First-principles data

Task: estimate the WC result for monoclinic TaNb3PN3 (space group Pm) (remark: doubtful: the average over energy may be far from the value at the Fermi level itself, and can even change the other way).
Answer: density of states within about 0.4 eV of the Fermi level 0.161 states/eV per atom

Task: estimate the rev-vdW-DF2 result for P substituting for S in ThSiS (space group I4/mmm) (1 in 10).
Answer: density of states within about 0.4 eV of the Fermi level 0.224 states/eV per atom

Task: estimate the r2SCAN result for a neutral vacancy on the Sn sublattice (site 1 of 3) in orthorhombic ordered Sn0.3125Ge0.6875 (space group Pmm2) (32-atom cell).
Answer: density of states within about 0.4 eV of the Fermi level 0.195 states/eV per atom

Q: What does optB88-vdW give for a neutral Ti antisite on the Cu site in hexagonal TiCu (space group P-6m2) (36-atom cell)?
A: The density of states within about 0.4 eV of the Fermi level is 1.047 states/eV per atom.

Q: What does WC give for tetragonal AgInSe2 (space group P4/nmm)?
A: The density of states within about 0.4 eV of the Fermi level is 0.304 states/eV per atom.

Task: estimate the PBE result for a neutral vacancy on the Sn sublattice in rhombohedral ordered Sn0.25Si0.25Ge0.5 (space group R3m) (28-atom cell).
Answer: density of states within about 0.4 eV of the Fermi level 0.251 states/eV per atom

Task: estimate the LDA result for monoclinic ordered Hf0.5Ti0.5SnS2.5Se1.5 (space group Pm).
Answer: density of states within about 0.4 eV of the Fermi level 0.257 states/eV per atom

Task: estimate the PBE result for neutral interstitial N in trigonal In2GaTe3 (space group P-3m1) (24-atom cell).
Answer: density of states within about 0.4 eV of the Fermi level 0.423 states/eV per atom

Q: What does PBE give for Li substituting for Cu in AgCuIn4 (space group I422) (1 in 4)?
A: The density of states within about 0.4 eV of the Fermi level is 0.365 states/eV per atom.

Q: What does r2SCAN+SOC give for a neutral vacancy on the Si sublattice (site 4 of 4) in orthorhombic ordered Zr0.5Ti0.5Si2 (space group Amm2) (30-atom cell)?
A: The density of states within about 0.4 eV of the Fermi level is 0.281 states/eV per atom.

Task: estimate the PBE result for trigonal PtAuBiSn (space group P3m1).
Answer: density of states within about 0.4 eV of the Fermi level 0.470 states/eV per atom

Q: What does revPBE give for a Zr substitutional on Hf in tetragonal HfTi2N3 (space group I4/mmm) (1 in 5)?
A: The density of states within about 0.4 eV of the Fermi level is 0.387 states/eV per atom.

Task: estimate the r2SCAN result for SrPd5 (space group P6/mmm).
Answer: density of states within about 0.4 eV of the Fermi level 0.814 states/eV per atom

Q: What does PBE give for tetragonal SrPbRu2O6 (space group I-42m)?
A: The density of states within about 0.4 eV of the Fermi level is 0.553 states/eV per atom, the spin polarisation near the Fermi level is -24.20 % and the largest spin moment on one atom is 1.130 μB.

Task: estimate the LDA result for wilkmanite (Ni3Se4).
Answer: density of states within about 0.4 eV of the Fermi level 0.629 states/eV per atom

Q: What does PBEsol give for a neutral vacancy on the Nb sublattice in a sheet of NbWS4 (36-atom cell) (remark: doubtful)?
A: The density of states within about 0.4 eV of the Fermi level is 0.494 states/eV per atom.

Q: What does PBEsol give for a W substitutional on Ta (site 1 of 2) in monoclinic ordered Ta0.6Nb0.4C (space group C2/m) (16.7% W)?
A: The density of states within about 0.4 eV of the Fermi level is 0.344 states/eV per atom.

Q: What does revTPSS give for Sb substituting for Re in MoReS2Te2 (space group Imm2) (1 in 4)?
A: The density of states within about 0.4 eV of the Fermi level is 0.428 states/eV per atom.

Q: What does r2SCAN give for a Si substitutional on Ga in tetragonal Th2Ga (space group I4/mcm) (1 in 8)?
A: The density of states within about 0.4 eV of the Fermi level is 0.965 states/eV per atom.

Task: estimate the WC result for a two-dimensional crystal of NbSe2 (under +0.5% of biaxial strain in its plane).
Answer: density of states within about 0.4 eV of the Fermi level 0.711 states/eV per atom

Task: estimate the r2SCAN+rVV10 result for a Pb substitutional on In in tetragonal ordered Al0.5In0.5 (space group P4/mmm) (1 in 16) (remark: doubtful).
Answer: density of states within about 0.4 eV of the Fermi level 0.387 states/eV per atom

Q: What does r2SCAN give for a neutral Ca antisite on the Mg site in tetragonal CaMgHf2P4 (space group P4/mmm) (64-atom cell) (remark: doubtful)?
A: The density of states within about 0.4 eV of the Fermi level is 0.233 states/eV per atom.

Task: estimate the PBEsol result for monoclinic MnFeTa2O8 (space group Cm) (remark: doubtful).
Answer: density of states within about 0.4 eV of the Fermi level 0.278 states/eV per atom and spin polarisation near the Fermi level -27.20 %

Q: What does LAK give for monoclinic Pd3PtGe2Si2 (space group Pm)?
A: The density of states within about 0.4 eV of the Fermi level is 0.242 states/eV per atom.